We ran PBEsol on the Va_{Ba} (q = 0) defect in Ba2CaMoO6 (space group C2/m, no. 12) (30-atom cell) and found that its average outward movement of the atoms coordinating the defect site is 0.130 Å and its maximum host-atom displacement is 0.369 Å.
We ran r2SCAN+SOC on a (010)-oriented surface of LaN2 (space group C2/c, no. 15) (6.1 Å film) (remark: doubtful: it includes the strain energy of another functional's geometry) and found that its γ_surf is 1.09 J m-2.
We ran MACE-MPA-0 (machine-learned potential) on Cu2HgSnSe2S2 (space group Fmm2) and found that its shear sound speed (polycrystalline) is 1.750 km/s and its Debye temperature from elastic wave velocities is 204.0 K.
When K2Cd2STeSe (space group Cm, no. 8) is calculated with r2SCAN, the formation energy per atom is -1.01 eV atom⁻¹.
When a (11-20)-oriented surface of Cd2ZnSSe2 (space group P3m1, no. 156) (10.3 Å film) is calculated with PBEsol, the ionization potential (IP) is 5.78 eV.
We ran HSE06 on Ga4SeS3Te2 (space group Cm, no. 8) (remark: doubtful) and found that its mh* (harmonic average over directions) is 0.644 mₑ.
When the (001) surface of CsTiTe2 (space group C2/c) (11.8 Å film) is calculated with PET-OMat-S+D3(BJ) (machine-learned potential), the γ_surf is 0.61 J m-2.
We ran HSE06 on a neutral N vacancy (site 5 of 5) in Ga8N7P (space group Cm) (32-atom cell, from the pure elements) (remark: doubtful: it includes the strain energy of another functional's geometry) and found that its defect formation enthalpy ΔHf is 3.61 eV.
When C substituting for P (site 1 of 3) in In7N3P3As (space group Cm) (1 in 6) is calculated with HSE06, the average DOS within approximately ±0.4 eV of the Fermi level is 0.101 states/eV per atom.
When the Va_{Cl} (q = 0) defect in Ba3In2O5Cl2 (space group I4/mmm, no. 139) (24-atom cell, from the pure elements) is calculated with PBEsol, the defect formation enthalpy ΔHf is 3.88 eV.
We ran r2SCAN on In2Al3PAs4 (space group I-4m2) and found that its lattice parameter along the a axis is 4.099 Å and its lattice parameter c is 29.07 Å.
We ran HSEsol on a (10-10)-oriented surface of Ni2Cu3Al3 (space group P-62m, no. 189) (16.8 Å film) and found that its vacuum work function is 4.63 eV.
When Li substituting for Cu (site 3 of 8) in PdCu19 (space group P4/mmm) (2.63% Li) is calculated with r2SCAN (remark: doubtful: differences from other cells or methods may come from unequal k-meshes, smearings or other settings), the lattice parameter along the a axis is 3.611 Å and the lattice parameter c is 17.86 Å.
When a (0001)-oriented surface of Mg3Zr4 (space group P63/m, no. 176) (7.5 Å film) is calculated with PBEsol, the γ_surf is 1.34 J m-2.
When CsLiAg2Br4 (space group I222, no. 23) is calculated with BLYP, the conduction-band effective mass is 0.54 mₑ.
We ran PBEsol+DMFT on the Ge_{N} defect in MnCN2 (manganese carbodiimide) (space group R-3m, no. 166) (1 in 16) and found that its largest paramagnetic-state d-shell local moment at long times is 4.788 μB and its largest unscreened (instantaneous) d-shell local moment is 4.810 μB.